Computed values

NiTaF6 (space group P4/mmm), 33% unlike-species pairs, P4/mmm ordering by LDA (remark: doubtful: it includes the strain energy of another functional's geometry) -> energy relative to the Fm-3m order 325.8 meV/atom
Hf2Zr6ON (space group P4/mmm), P4/mmm order with 33% unlike pairs by rMS-RPBEl (remark: doubtful: it includes the strain energy of another functional's geometry) -> energy relative to the Fm-3m order 4.244 meV/atom
MgPd2Zn (space group Pm-3m) by HSE06 (remark: doubtful: it includes the strain energy of another functional's geometry) -> energy relative to the Fm-3m order 6.825 meV/atom
Cs2LuInI6 (space group P4/mmm), 67% unlike-species pairs, P4/mmm ordering by r²SCANh (remark: doubtful: it includes the strain energy of another functional's geometry) -> energy relative to the Fm-3m order 81.83 meV/atom
ScCo2Sn (space group P4/mmm), 33% unlike-species pairs, P4/mmm ordering by HSE06 (remark: doubtful: it includes the strain energy of another functional's geometry) -> energy relative to the Fm-3m order 214.0 meV/atom
YPd2Bi (space group P4/mmm), 67% unlike-species pairs, P4/mmm ordering by SevenNet-0 (machine-learned potential) -> energy relative to the Fm-3m order 56.77 meV/atom
ScAgIn2 (space group P4/mmm), P4/mmm order with 67% unlike pairs by MACE-MPA-0 (machine-learned potential) (remark: doubtful: the cells may differ in a second way, such as a distortion that only some of them made, so their differences needn't come from the stated change) -> energy relative to the Fm-3m order -108.3 meV/atom
Ba2ZrGeO6 (space group P4/mmm), 33% unlike-species pairs, P4/mmm ordering by MACE-MPA-0 (machine-learned potential) -> energy relative to the Fm-3m order 50.71 meV/atom
MgSnF6 (space group P4/mmm), P4/mmm order with 33% unlike pairs by LDA (remark: doubtful: it includes the strain energy of another functional's geometry) -> energy relative to the Fm-3m order 279.1 meV/atom
Ba2TiSnO6 (space group P4/mmm), P4/mmm order with 67% unlike pairs by SCAN+rVV10 -> energy relative to the Fm-3m order 7.715 meV/atom
NbCo2Ag (space group P4/mmm), P4/mmm order with 67% unlike pairs by PET-OMat-S (machine-learned potential) -> energy relative to the Fm-3m order 11.28 meV/atom
VRu2Ga (space group Pm-3m) by r2SCAN -> energy relative to the Fm-3m order 52.05 meV/atom
Pb2NbIrO6 (space group P4/mmm), 67% unlike-species pairs, P4/mmm ordering by LDA (remark: doubtful: it includes the strain energy of another functional's geometry) -> energy relative to the Fm-3m order 39.44 meV/atom
Ir2ZnAl (space group P42/mmc) by WC (remark: doubtful: it includes the strain energy of another functional's geometry) -> energy relative to the Fm-3m order 4.577 meV/atom
Ba2InBiO6 (space group P4/mmm), 67% unlike-species pairs, P4/mmm ordering by WC (remark: doubtful: it includes the strain energy of another functional's geometry) -> energy relative to the Fm-3m order 14.55 meV/atom
Ta2CrFe (space group P4/mmm) by MACE-MPA-0 (machine-learned potential) -> energy relative to the Fm-3m order -12.29 meV/atom